Calculated properties

| crystal | space group | functional | 5d-projected local density of states at the Fermi level per eV per tantalum atom | 4d-projected local density of states at the Fermi level per eV per niobium atom | 5s-projected local density of states at the Fermi level per eV per tin atom | 5p-projected local density of states at the Fermi level per eV per tin atom |
|---|---|---|---|---|---|---|
| tetragonal Sn2Nb5Ta | P-4m2 | DFT (r2SCAN) | 1.29 | 1.34 | 0.030 | 0.29 |